| Formula | Symmetry | Case | Theory | Remark | Result |
|---|---|---|---|---|---|
| Rh | Fm3̄m | freestanding (100) thin film (t = 1.14 nm), 6 atomic planes, ordered array of 6.9 O adatoms per nm² on the upper surface | r²SCAN | - | density of states at the Fermi energy per conductor atom 1.42 states/(eV atom) |
| Cu | Fm3̄m | freestanding (100) thin film (t = 0.89 nm), 5 ML thick | r²SCAN | - | density of states at the Fermi level 0.300 states/(eV atom) |
| CoAl | Pm3̄m | aluminum atoms randomly occupying cobalt lattice sites, concentration 6% on the cobalt sublattice, 2.8 per 100 sites overall | LDA on PBEsol geometries | - | density of states at the Fermi level 0.53 states/(eV atom) |
| Ir | Fm3̄m | freestanding (111) thin film (t = 1.78 nm), 8 atomic planes, ordered array of 7.8 N adatoms per nm² on the upper surface | RPBE on rescaled r2SCAN geometries | - | density of states at the Fermi energy per conductor atom 1.11 states/(eV atom) |
| ScAl | Pm-3m | randomly placed Sc atoms on Al sites, 6.1 per 100 lattice sites, or 12% of the Al sites | LDA on PBEsol geometries | run without spin, though such a defect may be magnetic | density of states at the Fermi level 0.78 states/(eV atom) |
| NbP | I4₁md | freestanding (100) thin film (t = 1.17 nm), 7 ML thick | r²SCAN | magnetic here, unlike the bulk, perhaps spuriously; functionals differ widely on its moments | density of states at the Fermi level 0.430 states/(eV atom) |
| Ta | Im3̄m | freestanding (110) thin film (t = 1.4 nm), 6 ML thick | RPBE on rescaled r2SCAN geometries | - | density of states at the Fermi level 1.31 states/(eV atom) |
| TaP | I41md | free-standing 0.41 nm diameter [110] nanowire, 4 atoms per repeat, as Ta2P2 | PBEsol on rescaled r2SCAN geometries | - | density of states at the Fermi level 0.549 states/(eV atom) |
| TiN | Fm3̄m | freestanding NW (wire axis ∥ [110], D = 1.21 nm), 36 atoms per unit cell, composition Ti₁₈N₁₈ | r²SCAN | magnetic here, unlike the bulk, perhaps spuriously | density of states at the Fermi level 0.225 states/(eV atom) |
| Ag | Fm-3m | free-standing 1.16 nm thick (110) film, 8 atomic layers | r²SCAN | - | density of states at the Fermi level 0.282 states/(eV atom) |
| NiSi | Pnma | nickel atoms randomly occupying silicon lattice sites, concentration 12% on the silicon sublattice, 6.2 per 100 sites overall | r2SCAN on PBEsol geometries | many defects may have changed form on relaxing; a cell changed shape, which a film might not allow; not fully relaxed | density of states at the Fermi level 0.36 states/(eV atom) |
| ZrN | Fm3̄m | freestanding (111) thin film (t = 0.4 nm), 3 atomic planes, top and bottom surfaces terminated by zirconium | RPBE on rescaled r2SCAN geometries | - | density of states at the Fermi level 0.714 states/(eV atom) |
| CoSi₂ | Fm3̄m | freestanding (111) thin film (t = 2.45 nm), 24-atomic-layer slab, Si-terminated on both sides, unrelaxed spacing of 0.77 Å to the subsurface Co layer | r²SCAN | - | density of states at the Fermi level 0.442 states/(eV atom) |
| RuAl | Pm-3m | randomly placed Cl atoms on Ru sites, 2.8 per 100 lattice sites, or 6% of the Ru sites | GGA-PBEsol | - | density of states at the Fermi level 0.73 states/(eV atom) |
| NbSi2 | P6222 | free-standing 0.84 nm diameter [2-1-10] nanowire, 18 atoms per repeat, as Nb6Si12 | r²SCAN | partly reconstructed from the ideal cut | density of states at the Fermi level 0.353 states/(eV atom) |
| Ti | P63/mmc | randomly placed interstitial B atoms, 12.0 per 100 lattice sites | LDA on PBEsol geometries | the lattice partly rebuilt itself on relaxing; a cell changed shape, which a film might not allow | density of states at the Fermi level 1.2 states/(eV atom) |
| TiSi2 | Cmcm | antisite disorder, long-range order parameter 0.75, where 1 is ordered and 0 random | r2SCAN on PBEsol geometries | - | density of states at the Fermi level 0.38 states/(eV atom); excess energy per atom over the defect-free crystal 0.237 eV atom⁻¹ |
| NiAl | Pm3̄m | freestanding (110) thin film (t = 1.21 nm), 6 ML thick | RPBE on rescaled r2SCAN geometries | - | density of states at the Fermi level 0.471 states/(eV atom) |
| MoP | P6̄m2 | freestanding (0001) thin film (t = 1.11 nm), 7 atomic planes, top and bottom surfaces terminated by phosphorus | RPBE on rescaled r2SCAN geometries | - | density of states at the Fermi level 0.364 states/(eV atom) |
| WSi₂ | I4/mmm | randomly distributed H interstitials, N_defects/N_sites = 5.8/100 | LDA on PBEsol geometries | - | density of states at the Fermi level 0.19 states/(eV atom) |
| RhAl | Pm3̄m | copper atoms randomly occupying aluminum lattice sites, concentration 12% on the aluminum sublattice, 6.1 per 100 sites overall | LDA on PBEsol geometries | - | density of states at the Fermi level 0.21 states/(eV atom) |
| IrSi | Pnma | freestanding NW (wire axis ∥ [100], D = 0.62 nm), 12 atoms per unit cell, composition Ir₆Si₆ | r²SCAN | magnetic here, unlike the bulk, perhaps spuriously; functionals differ widely on its moments | density of states at the Fermi level 0.325 states/(eV atom) |
| TaN | P-6m2 | randomly placed Al atoms on Ta sites, 11.8 per 100 lattice sites, or 24% of the Ta sites | r2SCAN on PBEsol geometries | - | density of states at the Fermi level 0.25 states/(eV atom) |
| Al | Fm3̄m | freestanding NW (wire axis ∥ [110], D = 2.66 nm), 99-atom repeat unit | r²SCAN | - | density of states at the Fermi level 0.360 states/(eV atom) |